Crystal, Space group, Case, Functional, Remark, Formation enthalpy [eV]
GaAl4As3Sb2, "Cm, no. 8", "neutral antisite antimony on the aluminum sublattice (site 1 of 4), relative to the pure elements, supercell of 30 atoms", PBE, doubtful, 2.08
In4P3As, "Amm2, no. 38", "neutral antisite indium on the phosphorus sublattice (site 2 of 2), relative to the pure elements, supercell of 32 atoms", MACE-MPA-0 (machine-learned potential), -, 1.56
P, Cmce, "neutral P interstitial, 24-atom cell, from the pure elements", LDA, doubtful: it includes the strain energy of another functional's geometry, 2.10
Si2Ge5C, P3m1, "neutral C-on-Si antisite (next to 4 Ge), 32-atom cell, from the pure elements", PBE, doubtful: it includes the strain energy of another functional's geometry, 1.50